Simulation summary

crystal & space group & theory & density of electronic states g(E) within roughly 0.4 eV on either side of the Fermi level [states/eV per atom] & spin polarization near the Fermi level [%] & largest atomic spin magnetic moment [μ_B] \\
\hline
tetragonal Fe₄Pt₅Pd & P4/mmm & WC & 0.904 & -22.46 & 2.986 \\